DFT results

| Compound | Symmetry | System | Method | Remark | Smallest-magnitude principal value of the ¹⁴N hyperfine tensor [MHz] | ¹⁴N A-tensor eigenvalue of intermediate magnitude [MHz] | Principal ¹⁴N hyperfine coupling constant of largest magnitude [MHz] | Core-polarization contribution to the ¹⁴N isotropic hyperfine coupling constant [MHz] |
|---|---|---|---|---|---|---|---|---|
| sinoite (Si2N2O) | - | vacancy–Al complex (V_O–Al_Si), charge 0, spin 1/2, about C1 symmetry, nucleus: N with 3 Si at 1.71 to 1.74 Å, 1.71 Å from the atom with the most spin, the highest in isotropic coupling's size of 3 such | HSE06 | this charge is never the stable one | 19.5 | 19.8 | 29.8 | -2.86 |
| β-Si3N4 | - | vacancy–B complex (V_N–B_Si), charge +1, spin 1/2, on the N site with 3 Si at a mean 1.73 Å, about Cs symmetry, nucleus: N with 3 Si at 1.69 to 1.75 Å, 1.69 Å from the atom with the most spin | HSE06 | this charge is never the stable one | 17.6 | 17.8 | 30.1 | -3.73 |
| GaN | - | O interstitial, charge -1, spin 1/2, about Cs symmetry, nucleus: N with 4 Ga at 1.91 to 2.00 Å, 2.55 Å from the atom with the most spin | HSE06 | this charge is never the stable one | 21.6 | 21.8 | 35.9 | -4.43 |
| wurtzite AlN | P63mc | O on N's site next to a vacancy of Al, charge -1, spin 1/2, about C1 symmetry, nucleus: N with 3 Al at 1.86 to 1.88 Å, with the most spin | HSE06 | - | -7.19 | -7.28 | 103 | -36.3 |
| BN | F-43m | interstitial B, charge +2, spin 1/2, about C3v symmetry, nucleus: N with 4 B at 1.57 Å, 2.26 Å from the atom with the most spin | HSE06 | this charge is never the stable one | 16.6 | 16.6 | 18.0 | 0.17 |